DFT (r2SCAN) run on TlSe-type GaInSe₂, no spin finished: formation energy = -0.63 eV per atom